Simulation summary

When GaN (wurtzite), Zn content 25% and Sn content 25% of cation sites (0 GPa, Ga24Zn12Sn12N48 quasirandom supercell, single configuration) is calculated with r²SCAN+rVV10 (remark: this method missed its lab check; the gap is narrow, which makes responses unsure), the high-frequency relative permittivity ε_∞ perpendicular to c is 7.01 and the high-frequency dielectric constant parallel to the c axis is 7.36.